Compound & Case & Theory & Remark & Result \\
\hline
indium gallium oxide (amorphous, 1 In per 1 Ga) & O atom (bonded to 2 In and 1 Ga; 3.37 Å from the defect) at an O vacancy holding one H (charge -1; as H on metal; the missing O was bonded to 2 In and 1 Ga; nearest metals Ga at 1.5 Å, In at 1.8 Å, In at 2.3 Å, Ga at 3.0 Å and Ga at 3.3 Å) & r2SCAN meta-GGA & such values missed their lab check; a learned potential made the glass; it may ionize in a larger cell; metals trap two of the electrons, and in HSE06 such forms are almost never as stable as charge +1; the sign means little, as η is near 1 & quadrupole coupling C_Q of ¹⁷O -3.04 MHz; field-gradient asymmetry η 0.93 \\
amorphous In-Ga-Zn-O (In:Ga:Zn = 2:1:2) & O atom (bonded to 1 In, 1 Ga and 1 Zn; 3.60 Å from the defect) at an O vacancy (charge +2; the missing O was bonded to 2 In and 1 Ga; nearest metals Ga at 2.0 Å, In at 2.4 Å, In at 2.4 Å, Zn at 3.1 Å and Ga at 3.3 Å) & HSE06 on r²SCAN geometries & such values missed their lab check; a learned potential made the glass & quadrupole coupling C_Q of ¹⁷O 6.04 MHz \\
amorphous In-Ga-Zn-O (In:Ga:Zn = 3:1:1) & O atom (bonded to 3 In and 1 Zn; 3.36 Å from the defect) at an O vacancy (charge +2; the missing O was bonded to 2 In and 1 Ga; nearest metals Ga at 2.1 Å, In at 2.2 Å, In at 2.3 Å, In at 3.1 Å and Zn at 3.4 Å) & HSE06 on r²SCAN geometries & such values missed their lab check; a learned potential made the glass; the sign means little, as η is near 1 & quadrupole coupling C_Q of ¹⁷O -3.29 MHz \\
amorphous In-Zn oxide (In:Zn = 5:1) & O atom (bonded to 3 In; 2.70 Å from the defect) at interstitial H (charge +1; as a hydroxyl; nearest metals In at 2.6 Å, In at 2.7 Å, In at 2.7 Å, In at 2.8 Å and In at 2.8 Å) & LAK on r²SCAN geometries & such values missed their lab check; a learned potential made the glass & quadrupole coupling C_Q of ¹⁷O 4.34 MHz \\